Calculated properties

When V<sub>2</sub>MnAl [No. 71] is calculated with r2SCAN, the E<sub>form</sub> is -0.27 eV per atom.
We ran r2SCAN on Sc<sub>3</sub>GaN [No. 221] and found that its E<sub>form</sub> is -1.29 eV per atom.
When CsNa(ClO<sub>4</sub>)<sub>2</sub> [No. 166] is calculated with r2SCAN, the E<sub>form</sub> is -0.71 eV per atom.
When TlInSnBr<sub>6</sub> [No. 149] is calculated with r2SCAN+rVV10, the E<sub>form</sub> is -0.90 eV per atom.
We ran r2SCAN on MgGaIO<sub>6</sub> [No. 163] and found that its E<sub>form</sub> is -1.43 eV per atom.
When tungsten dioxydifluoride (WO<sub>2</sub>F<sub>2</sub>) [No. 26] is calculated with r2SCAN+rVV10, the E<sub>form</sub> is -2.58 eV per atom.
When HfCo<sub>4</sub>Sn<sub>6</sub> [No. 121] is calculated with r2SCAN, the E<sub>form</sub> is 0.02 eV per atom.
When YbSe<sub>4</sub>Cl<sub>6</sub> [No. 2] is calculated with r2SCAN+rVV10, the E<sub>form</sub> is -0.96 eV per atom.
We ran r2SCAN on Ta<sub>3</sub>Sb [No. 223] and found that its E<sub>form</sub> is -0.16 eV per atom.
When Tb2Al [Pnma] is calculated with r2SCAN, the E<sub>form</sub> is -0.35 eV per atom.
We ran r2SCAN+U on FeInTeO<sub>6</sub> [No. 102] and found that its E<sub>form</sub> is -1.57 eV per atom.
When Sc<sub>5</sub>CoAu<sub>2</sub> [No. 55] is calculated with r2SCAN, the E<sub>form</sub> is -0.54 eV per atom.
When Sr<sub>2</sub>Rh<sub>3</sub>IrSb<sub>4</sub> [No. 115] is calculated with r2SCAN, the E<sub>form</sub> is -0.73 eV per atom.
When CrHfTaO<sub>6</sub> [No. 102] is calculated with r2SCAN+U, the E<sub>form</sub> is -3.19 eV per atom.
We ran r2SCAN on Co<sub>3</sub>Ge [No. 63] and found that its E<sub>form</sub> is 0.01 eV per atom.
When ReRh<sub>2</sub>Pt<sub>2</sub> [No. 139] is calculated with r2SCAN, the E<sub>form</sub> is -0.12 eV per atom.
When Y<sub>2</sub>Pt<sub>2</sub>Ga [No. 15] is calculated with r2SCAN, the E<sub>form</sub> is -1.20 eV per atom.
We ran r2SCAN on HfRuSn [No. 62] and found that its E<sub>form</sub> is -0.45 eV per atom.
We ran r2SCAN on CaAg<sub>4</sub>Ga [No. 216] and found that its E<sub>form</sub> is -0.12 eV per atom.
We ran r2SCAN+U on scandium chromite (ScCrO<sub>3</sub>) [No. 198] and found that its E<sub>form</sub> is -3.08 eV per atom.
When Ba2PdGe [R3m] is calculated with r2SCAN+rVV10, the E<sub>form</sub> is -0.65 eV per atom.
We ran r2SCAN+rVV10 on Rb<sub>3</sub>SnBiSb<sub>2</sub> [No. 8] and found that its E<sub>form</sub> is -0.46 eV per atom.
We ran r2SCAN+U on Cu<sub>2</sub>F<sub>3</sub> [No. 2] and found that its E<sub>form</sub> is -1.58 eV per atom.
When PdAu2 [C2/m] is calculated with r2SCAN, the E<sub>form</sub> is -0.10 eV per atom.
When Cs<sub>3</sub>Ag<sub>2</sub>PuCl<sub>9</sub> [No. 164] is calculated with r2SCAN+U, the E<sub>form</sub> is -1.82 eV per atom.
We ran r2SCAN+rVV10 on Eu2SeAt2 [R-3m] and found that its E<sub>form</sub> is -1.87 eV per atom.
When Ba3RhAg [P21/m] is calculated with r2SCAN, the E<sub>form</sub> is -0.18 eV per atom.
When DyErO<sub>2</sub>Te [No. 11] is calculated with r2SCAN, the E<sub>form</sub> is -3.31 eV per atom.
We ran r2SCAN+rVV10 on Zr<sub>4</sub>TiTe<sub>8</sub> [No. 166] and found that its E<sub>form</sub> is -1.00 eV per atom.
When Sr<sub>2</sub>InSn<sub>4</sub> [No. 11] is calculated with r2SCAN, the E<sub>form</sub> is -0.45 eV per atom.
When Rb2ZnSeS [P21/m] is calculated with r2SCAN+rVV10, the E<sub>form</sub> is -1.13 eV per atom.
When Ti<sub>4</sub>Fe<sub>3</sub>Ru [No. 123] is calculated with r2SCAN, the E<sub>form</sub> is -0.37 eV per atom.